DFT-LDA predicts that AgCuZn2 (space group P4/mmm, #123) has a DOS within ~0.2 eV of E_F of 0.255 states/eV per atom and a mean Fermi velocity ⟨v_F⟩ of 11.97 10⁵ m/s. GGA-PBEsol predicts that Ge5Sn (space group P3m1, #156) (remark: doubtful) has a DOS within ~0.2 eV of E_F of 0.054 states/eV per atom. r²SCAN gives a VW3(010) slab (space group Cmmm, #65) (4.4 Å film) a DOS within ~0.2 eV of E_F of 1.211 states/eV per atom. GGA-PBEsol predicts that a (11-20) thin film of titanium monosulphide (about 11 Å thick, with O for the outermost S) has a DOS within ~0.2 eV of E_F of 0.532 states/eV per atom. GGA-PBE gives a (001) thin film of SnBi (about 10 Å thick, with Ga for the outermost Sn) a DOS within ~0.2 eV of E_F of 0.484 states/eV per atom. GGA-PBE gives a CuZnAl4(100) slab (space group I422, #97) (6.2 Å film) a DOS within ~0.2 eV of E_F of 0.265 states/eV per atom. GGA-PBEsol predicts that a nickel trialuminide(11-20) slab (space group R-3m, #166) (5.7 Å film) has a DOS within ~0.2 eV of E_F of 0.530 states/eV per atom. GGA-PBEsol gives LaRu3SiSb (space group P-6m2, #187) a DOS within ~0.2 eV of E_F of 0.828 states/eV per atom. DFT-LDA predicts that aluminium (space group Fm-3m, #225) has a DOS within ~0.2 eV of E_F of 0.402 states/eV per atom. GGA-PBEsol gives a RuAl2N3(010) slab (space group Pmmn, #59) (8.3 Å film) a DOS within ~0.2 eV of E_F of 0.504 states/eV per atom. GGA-PBE predicts that a TiVSi4(110) slab (space group F222, #22) (6.1 Å film) has a DOS within ~0.2 eV of E_F of 0.858 states/eV per atom. BLYP predicts that the (001) surface of MoO2 (space group Fd-3m) (4.1 Å film) has a DOS within ~0.2 eV of E_F of 0.404 states/eV per atom. GGA-PBEsol predicts that a C54 titanium digermanide(001) slab (6.6 Å film) has a DOS within ~0.2 eV of E_F of 1.081 states/eV per atom. PBE+U predicts that SnCuO2 (space group P4mm) has a DOS within ~0.2 eV of E_F of 0.418 states/eV per atom and a mean Fermi velocity ⟨v_F⟩ of 3.427 10⁵ m/s. r²SCAN predicts that a (100) thin film of WMoSi4 (about 9 Å thick ({110} on the underlying tetragonal axes), with Ta for the outermost Mo) has a DOS within ~0.2 eV of E_F of 0.457 states/eV per atom. GGA-PBEsol predicts that a C54-titanium disilicide(001) slab (4.2 Å film) has a DOS within ~0.2 eV of E_F of 0.779 states/eV per atom. DFT-LDA gives a (110) thin film of ScRu (about 9 Å thick, with Zr for the outermost Sc) (remark: doubtful: the average over energy may be far from the value at the Fermi level itself, and can even change the other way) a DOS within ~0.2 eV of E_F of 1.006 states/eV per atom. GGA-PBE predicts that an YScPb(100) slab (space group I4/mmm, #139) (9.0 Å film) has a DOS within ~0.2 eV of E_F of 1.522 states/eV per atom. DFT-LDA predicts that GaAlNAs (space group R3m, #160) has a DOS within ~0.2 eV of E_F of 0.158 states/eV per atom and a mean Fermi velocity ⟨v_F⟩ of 5.137 10⁵ m/s. GGA-PBEsol predicts that a hcp metallic silver(0001) slab (11.8 Å film) has a DOS within ~0.2 eV of E_F of 0.291 states/eV per atom. GGA-PBE gives the (11-20) surface of PdNi2 (space group P-3m1) (5.3 Å film) a DOS within ~0.2 eV of E_F of 1.859 states/eV per atom, a spin polarization P close to the Fermi level of -83.05 % and a maximum local spin moment of 0.889 Bohr magnetons. PW91 gives a (010) thin film of titanium monosilicide (about 12 Å thick) a DOS within ~0.2 eV of E_F of 0.689 states/eV per atom. GGA-PBE gives tantalum disilicide (space group I4/mmm, #139) a DOS within ~0.2 eV of E_F of 0.283 states/eV per atom. DFT-LDA gives a (001) thin film of platinum (about 10 Å thick) a DOS within ~0.2 eV of E_F of 1.891 states/eV per atom.